Simulation summary

compound	symmetry	case	theory	remark	surface energy [J/m2]
CdZn4Te5	I-4	(100) surface, 9.7 Å film	r²SCAN	-	0.58
ZrIrAs (100)	Imm2, no. 44	slab thickness = 6.2 Å	r2SCAN+rVV10	doubtful: it includes the strain energy of another functional's geometry	1.96
Ti7Ni3 (10-10)	P63mc, no. 186	slab thickness = 13.5 Å	GGA-PBEsol	-	2.13
Ni3Ge (100)	I4/mmm, no. 139	slab thickness = 7.2 Å	SCAN+rVV10	doubtful: it includes the strain energy of another functional's geometry	2.37
TiRh4Al5 (110)	P4/mmm, no. 123	slab thickness = 8.3 Å	GGA-PBEsol	-	2.05
Pd3Al (101)	I4/mcm, no. 140	slab thickness = 4.4 Å	HISS	doubtful: it includes the strain energy of another functional's geometry	1.43
Zr2Ti3RuN6 (010)	C2/m, no. 12	slab thickness = 9.2 Å	HSE	doubtful: it includes the strain energy of another functional's geometry	2.55
FeAuSb4	P21/c	(001) surface, 12.9 Å film	HSE12	doubtful: it includes the strain energy of another functional's geometry	0.57
Ru4IrNiAl4	P4mm	(110) surface, 4.1 Å film	SevenNet-0 (machine-learned potential)	-	2.02
Zr2CoGa (110)	P21/m, no. 11	slab thickness = 9.1 Å	LDA	doubtful: it includes the strain energy of another functional's geometry	2.28
D024 ZrPd3 (0001)	-	slab thickness = 6.9 Å	GGA-PBEsol	-	1.93
Zr3Ti3Ge2Si	P-62m	(10-10) surface, 18.2 Å film	PET-OMat-S (machine-learned potential)	-	1.93
AuPd2InSn2 (10-10)	P-3m1, no. 164	slab thickness = 11.9 Å	GGA-PBEsol	-	0.75
Mg7Sn (100)	I4/mmm, no. 139	slab thickness = 11.2 Å	GGA-PBEsol	-	0.77
SrPd2Al (010)	Pmmn, no. 59	slab thickness = 13.8 Å	mBEEF	doubtful: it includes the strain energy of another functional's geometry	1.04
Ba2AuO2Br (11-20)	R-3m, no. 166	slab thickness = 4.3 Å	HSE	-	0.41
Pb3SnS2Se2 (110)	P4/mmm, no. 123	slab thickness = 8.9 Å	LDA	doubtful: it includes the strain energy of another functional's geometry	0.44
LaCoC (010)	P21/c, no. 14	slab thickness = 6.2 Å	r²SCAN	-	1.34
Hf4AuZnC2 (11-20)	P-6m2, no. 187	slab thickness = 8.1 Å	HSE	doubtful: it includes the strain energy of another functional's geometry	2.07
CaCoNiSi2	I-4m2	(100) surface, 7.7 Å film	rMS-RPBEl	doubtful: it includes the strain energy of another functional's geometry	1.55
V2WSi2	P4/mbm	(100) surface, 16.1 Å film	HSE	doubtful: it includes the strain energy of another functional's geometry	2.59
Au5CuBi4 (110)	I4, no. 79	slab thickness = 12.1 Å	MACE-MPA-0 (machine-learned potential)	-	0.32
Y3Co2Sn3	C2/m	(010) surface, 4.3 Å film	HSE	doubtful: it includes the strain energy of another functional's geometry	1.46
LiCdPSe4 (100)	I-4, no. 82	slab thickness = 15.4 Å	GGA-PBEsol	-	0.24
Fr2PdH6 (110)	Fm-3m, no. 225	slab thickness = 6.4 Å	r2SCAN+rVV10+SOC	doubtful: it includes the strain energy of another functional's geometry	0.21
FeB-type zirconium monogermanide (110)	-	slab thickness = 5.1 Å	r2SCAN+D3(BJ)	-	1.76
Fe4Ni (10-11)	R-3m, no. 166	slab thickness = 8.4 Å	EAM (force field)	-	1.65
BaCF (010)	C2/m, no. 12	slab thickness = 10.8 Å	PBEsol+D3	doubtful: it includes the strain energy of another functional's geometry	0.68
Fe5Co2Pt2Ni (110)	P4mm, no. 99	slab thickness = 7.6 Å	MACE-MPA-0 (machine-learned potential)	-	2.15
IrCo (001)	I41/amd, no. 141	slab thickness = 7.4 Å	PET-OMat-S (machine-learned potential)	-	2.83
sodium bismuthide (0001)	P-3c1, no. 165	slab thickness = 14.4 Å	PET-OMat-S (machine-learned potential)	-	0.22
lithium zirconate (100)	Cmmm, no. 65	slab thickness = 10.5 Å	r²SCAN	-	1.08